{"compound": "AlB2P3", "space_group": "Pmm2", "system": "Ge substituting for Al, 1 in 8", "method": "r²SCAN-L", "calculated maximum gap around the Fermi energy [eV]": 0.460, "calculated energy of the lowest unoccupied state relative to the highest occupied state [eV]": 0.000}
{"compound": "NaBa4CuC2O10", "space_group": "#121", "system": "point defect O_i⁰, 36 atoms per supercell", "method": "GW (G₀W₀@r²SCAN)", "calculated maximum gap around the Fermi energy [eV]": 3.562, "calculated energy of the lowest unoccupied state relative to the highest occupied state [eV]": 3.562}
{"compound": "Cd5ZnS5Se", "space_group": "#146", "system": "point defect Te_S (site 3 of 3), 1 out of 10", "method": "HSE06", "calculated maximum gap around the Fermi energy [eV]": 1.761, "calculated energy of the lowest unoccupied state relative to the highest occupied state [eV]": 1.761}
{"compound": "Sr2H2BrI", "space_group": "#99", "system": "point defect Br_i⁰, 24 atoms per supercell", "method": "PBEsol", "calculated maximum gap around the Fermi energy [eV]": 2.264, "calculated energy of the lowest unoccupied state relative to the highest occupied state [eV]": 0.501}
{"compound": "Cs4AuBr3", "space_group": "#65", "system": "point defect Te_Br (site 1 of 2), 1 out of 12", "method": "LC-ωPBE", "remark": "doubtful: the run may have ended in a false, metastable or unconverged electronic or spin state", "calculated maximum gap around the Fermi energy [eV]": 4.189, "calculated energy of the lowest unoccupied state relative to the highest occupied state [eV]": 0.000, "highest spin magnetic moment among all atomic sites [Bohr magnetons]": 0.842}
{"compound": "ordered Mg0.2Zn0.8O", "space_group": "#71", "method": "r²SCAN+SOC", "calculated maximum gap around the Fermi energy [eV]": 1.998, "calculated energy of the lowest unoccupied state relative to the highest occupied state [eV]": 1.998, "expt.": "Mg0.2Zn0.8O (alloy, wurtzite, P63mc): optical gap 3.75 eV (film, 300 K, nominal composition, Mg fraction 0.1725 by EDX, Tauc plot of absorption)"}
{"compound": "ZnAl2SnN4", "space_group": "#6", "method": "revM11", "calculated maximum gap around the Fermi energy [eV]": 7.761, "calculated energy of the lowest unoccupied state relative to the highest occupied state [eV]": 7.761}
{"compound": "ReO3-type scandium trifluoride", "system": "point defect H_F, 1 out of 24", "method": "M06-SX", "calculated maximum gap around the Fermi energy [eV]": 6.797, "calculated energy of the lowest unoccupied state relative to the highest occupied state [eV]": 6.797}